Simulation summary

1. beta-Ga₂O₃ (C2/m), aluminum–zinc complex (Al_Ga–Zn_Ga), charge -1, on the Ga site with 6 O at 1.94 to 2.07 Å: r²SCAN Q_Ga (Bader, single atom at r = 2.7 Å from the defect centre) 2.00 e, Q_O (Bader, single atom at r = 3.2 Å from the defect centre) -1.39 e, Q_O (Bader, single atom at r = 3.3 Å from the defect centre) -1.38 e, Q_O (Bader, single atom at r = 3.4 Å from the defect centre) -1.30 e, Q_O (Bader, single atom at r = 3.5 Å from the defect centre) -1.30 e, Q_Ga (Bader, single atom at r = 4.1 Å from the defect centre) 2.00 e